Simulation summary

Calculations on Mo(CO)6 adsorbed on a full inhibitor layer of 2,2,6,6-tetramethyl-3,5-heptanedione (enol) (bound by Hthd → C11H19O2* + ½ H2; 1.7 per nm²), less one molecule per cell, on TiN (100), bare (at a gas pressure of 10 Pa, in a 1.78 nm² simulation cell) with transition-state theory on r2SCAN+rVV10 (remark: not checked against measurements; its electronic state is in doubt; with estimated vibrations) yield a log10(equilibrium coverage) of the molecularly adsorbed species at 250 °C, as a fraction of sites and with reactions neglected of 0.0.